{"compound": "cubic Cl6K2Sn", "method": "HSE06", "computed band gap [eV]": 3.77}
{"compound": "Sb", "space_group": "P63/mmc", "method": "PET-OMAD-S (machine-learned potential)", "bulk elastic modulus [GPa]": 55, "experiment": "Sb (R-3m): bulk modulus = 39.8 GPa"}
{"compound": "ordered CuS0.5Se0.5", "space_group": "P3m1, No. 156", "system": "-0.75% biaxial strain in the (0001) plane", "method": "BLYP", "atomic volume [Å3/atom]": 19.9}
{"compound": "Nb4W3Mo", "space_group": "Pm", "system": "-3% biaxial strain in the (001) plane", "method": "GGA-PBEsol", "DOS near E_F (about ±0.2 eV) [states/eV per atom]": 0.573}
{"compound": "ordered In0.25Sc0.25Al0.5N", "space_group": "P-42m, No. 111", "system": "on the lattice of InGaAl2N4", "method": "rVV10", "computed band gap [eV]": 2.35}
{"compound": "tetragonal LaC2", "space_group": "I4/mmm", "system": "+1.6% uniaxial strain along [001], other dimensions held", "method": "r²SCAN", "softest optical mode frequency at q = 0 (negative if unstable) [1/cm]": 285.4}
{"compound": "ordered Na0.5Li0.5S", "space_group": "P63/mmc, No. 194", "method": "r²SCAN", "electron effective mass [m₀]": 0.71}
{"compound": "BiSbSe3", "space_group": "R3m", "method": "LDA", "bulk elastic modulus [GPa]": 51}